Computed values

PET-OMat-S (machine-learned potential) gives SiGe<sub>3</sub>O<sub>8</sub> (P1) an ω<sub>max</sub>(Γ) of the simulation cell of 1018 1/cm and an energy relative to the composition-weighted average of GeO<sub>2</sub> and SiO<sub>2</sub> in their Ama2 forms of 8.053 meV/atom.

r2SCAN0 gives BiOF (R-3m) a theoretical band gap of 5.41 eV. In the lab, BiOF (P4/nmm) shows a band gap of 3.6 eV (approximate value).

DFT-LDA gives Li3Lu2ScPt3Pb3 (Imm2) (remark: doubtful: the gap is so narrow that the bands may be crossed or inverted) a theoretical minimum direct band gap of 0.252 eV.

r²SCAN predicts that LiLuTe2 (R-3m) has a formation energy from the elements of -1.46 eV atom⁻¹.

r²SCAN gives Sc2RuIn (P4/mmm) (at 1 GPa) a DOS near E<sub>F</sub> (about ±0.2 eV) of 0.316 states/eV per atom and a Fermi-surface average of v<sub>F</sub> of 6.292 10⁵ m/s.

r²SCAN gives Ti2S (P63/mmc) (on the lattice of Hf2S) (remark: without LO-TO splitting) a highest-frequency Γ mode without LO–TO splitting of 227 1/cm.

DFT-LDA gives TaMo2 (Cmme) a formation energy from the elements of -0.05 eV atom⁻¹.

GGA-PBEsol predicts that AlIn<sub>3</sub>P<sub>4</sub> (Cm) has a longitudinal wave velocity of the polycrystalline aggregate of 5.223 km s⁻¹, a shear sound speed (polycrystalline) of 2.828 km s⁻¹ and a Debye temperature Θ<sub>D</sub> from the average sound velocity of 325.8 K.

HSE predicts that Ga<sub>2</sub>AlBN<sub>4</sub> (P-42m) has an average electron effective mass of 0.32 mₑ.

WC predicts that LaCoPoO<sub>6</sub> (P312) has an average electron effective mass of 1.22 mₑ.

r²SCAN predicts that Pt<sub>3</sub>Ni<sub>2</sub>Au (P4/mmm) (remark: doubtful) has a formation energy from the elements of -0.07 eV atom⁻¹.

N12 gives indium(III) phosphate (InPO<sub>4</sub>) (I-4) a formation energy from the elements of -2.03 eV atom⁻¹.

PET-MAD-S 1.6 (machine-learned potential) gives AgCuCdSnSeS<sub>3</sub> (P1) (+1.5% (010) biaxial strain) a frequency of the lowest Γ-point optical mode (negative values denote imaginary frequencies) of 40.12 1/cm.

HSE predicts that SnGe<sub>3</sub>Si<sub>6</sub> (Imm2) has a formation energy from the elements of 0.05 eV atom⁻¹.

TPSSh predicts that AgAu<sub>2</sub>TeSe<sub>3</sub>Br (Cm) has a theoretical minimum direct band gap of 1.525 eV.

GGA-PBEsol gives InAl<sub>4</sub>P<sub>4</sub>Sb (R3m) (uniaxial [11-20] strain of -1.5%) a frequency of the lowest Γ-point optical mode (negative values denote imaginary frequencies) of 38.13 1/cm.